First-principles data

[TASK] oxygen-vacancy–sulfur complex near the interface of an amorphous HfO2 film on amorphous SiO2, at a depth of 1.2 Å in amorphous HfO2 from interface 1 (remark: one site in one model; a metastable level in HSE06; the defect moves or rebonds away from this site; includes a wider rearrangement of the stack; an unsure charge correction; the same calculation in HSE06 missed its lab check): transition level above valence band of amorphous HfO2 (+5/+4) = 0.73 eV, transition level above valence band of amorphous HfO2 (+2/+1) = 1.90 eV, transition level above valence band of amorphous HfO2 (+1/0) = 0.51 eV
[TASK] interstitial O near the interface of amorphous HfO2 on amorphous Al2O3, 5.8 Å into the amorphous HfO2 from interface 1, bonded to 3 Hf + 1 O at charge +2, bonded to 4 Hf at charge -2 (remark: one site in one model; a metastable level in HSE06; the glass itself may hold the carrier; the same calculation in HSE06 missed its lab check): transition level above valence band of amorphous HfO2 (+2/+1) = 0.32 eV, transition level above valence band of amorphous HfO2 (+1/0) = 0.13 eV